First-principles data

1. orthorhombic CaO$_3$Pt (space group Cmcm): DFT-PBEsol E$_{form}$ -1.68 eV per atom